{"formula": "ZnBeSe₂", "sg": "Pmn2₁", "xc": "r²SCAN", "per-atom electron population of the occupied Zn(3d) states": 10, "occupied Zn 3d band centre relative to the VBM [eV]": -6.59, "per-atom electron population of the occupied Se(4p) states": 4.8, "occupied Se 4p band centre relative to the VBM [eV]": -2.84}
{"formula": "Pt4Au", "sg": "Immm", "xc": "r²SCAN", "ε2^inter(0.5 eV)": 197, "ε2^inter(0.75 eV)": 122, "ε2^inter(1 eV)": 62, "ε2^inter(1.25 eV)": 42, "ε2^inter(1.5 eV)": 31, "ε2^inter(2 eV)": 20}
{"formula": "Fe₉Ir₃B₄", "sg": "Pm", "xc": "r²SCAN", "per-atom electron population of the occupied Fe(3d) states": 6.7, "occupied Fe 3d band centre relative to EF [eV]": -2.99, "per-atom electron population of the occupied Ir(5d) states": 7.9, "occupied Ir 5d band centre relative to EF [eV]": -3.86, "per-atom electron population of the occupied B(2p) states": 2.8, "occupied B 2p band centre relative to EF [eV]": -4.97}
{"formula": "CH₇CuN₉", "sg": "C2/c", "xc": "r²SCAN+rVV10", "second-order elastic constant C11 [GPa]": 38.2, "second-order elastic constant C12 [GPa]": 21.6, "second-order elastic constant C13 [GPa]": 36.3, "second-order elastic constant C22 [GPa]": 48.7, "second-order elastic constant C23 [GPa]": 24.9, "second-order elastic constant C33 [GPa]": 75.2}
{"formula": "CaTiNbIr₂", "sg": "I-4m2", "xc": "r²SCAN", "calculated E_gap [eV]": 0.0}
{"formula": "Hf₄Al₂CN", "sg": "P-3m1", "xc": "r²SCAN", "principal EFG component Vzz at the Al site [×10²¹ V/m²]": -4.83, "ηQ(Al)": 0.00, "absolute value of eQV_zz/h at the aluminum nucleus [MHz]": 17.1, "highest nuclear quadrupole resonance frequency of aluminum [MHz]": 5.14, "principal EFG component Vzz at the C site [×10²¹ V/m²]": 0.47, "ηQ(C)": 0.00}
{"formula": "Ba₂UOsO₈", "sg": "P-1", "xc": "r²SCAN", "nearest-neighbour Os–O distance [Å]": 1.78, "nearest-neighbour U–O distance [Å]": 1.91, "nearest-neighbour Ba–O distance [Å]": 2.61}
{"formula": "Ti₂Rh₉Sn", "sg": "P4/mmm", "xc": "r²SCAN", "ε2^inter(3 eV)": 26, "ε2^inter(5 eV)": 6.9}
{"formula": "Sr₂Au₃ZnGe₄", "sg": "P-4m2", "xc": "r²SCAN", "Sr-4d N(EF) per eV per Sr atom": 0.25, "Au-5d N(EF) per eV per Au atom": 0.12, "Zn-3d N(EF) per eV per Zn atom": 0.012, "Ge-4s N(EF) per eV per Ge atom": 0.056, "Ge-4p N(EF) per eV per Ge atom": 0.46}
{"formula": "Mg₆ZnMnO₈", "sg": "P4/mmm", "xc": "r²SCAN+U", "net magnetization [μB per atom]": 0.0}
{"formula": "KTlZrBr₆", "sg": "P-31c", "xc": "r²SCAN+rVV10", "absolute value of eQV_zz/h at the bromine nucleus [MHz]": 95.6, "highest nuclear quadrupole resonance frequency of bromine [MHz]": 51.8}
{"formula": "V₄Fe₃Ru", "sg": "P4/mmm", "xc": "r²SCAN", "V-3d N(EF) per eV per V atom": 1.14, "Fe-3d N(EF) per eV per Fe atom": 0.50, "Ru-4d N(EF) per eV per Ru atom": 0.33}
{"formula": "Li3DyP2", "sg": "P-3m1", "xc": "r²SCAN", "remark": "4f levels left out", "energy above the convex hull [meV per atom]": 0.0, "D_calc [g cm⁻³]": 4.24}
{"formula": "RbMg₄Bi₂Sb", "sg": "P4/mmm", "xc": "r²SCAN+rVV10", "energy separation between the two highest valence bands [eV]": 0.06}
{"formula": "K₃LiPa₂S₆", "sg": "C2/m", "xc": "r²SCAN+rVV10 shifted to the HSE06 gap", "refractive index along c* at a wavelength of 589 nm": 2.14, "b-axis refractive index at 589 nm": 2.28, "refractive index n along [100] at λ = 589 nm": 2.28}
{"formula": "HfPo", "sg": "P6₃/mmc", "xc": "r²SCAN", "ΔHf [eV atom⁻¹]": -0.2}